| Compound | Symmetry | System | Theory | Calculated smallest direct gap [eV] |
|---|---|---|---|---|
| Hg2Zn2STe3 (010) surface | Cm | d_slab = 8.7 Å | DFT-HSE06 | 1.920 |
| CdHg2Zn2Te5 | C2 | - | DFT-HSE06 | 1.049 |